Calculated properties

According to HSE, ordered Ge<sub>0.25</sub>Si<sub>0.75</sub> (P3m1, trigonal) has a calculated lowest direct bandgap of 1.292 eV. According to r²SCAN, Hf<sub>2</sub>O<sub>8</sub>VZr (Cmmm, orthorhombic) (under biaxial strain of -2.4% in the (001) plane) has a longest Zr bond length in the first coordination shell of 2.113 Å and a strain perpendicular to the (001) plane of 1.880 %.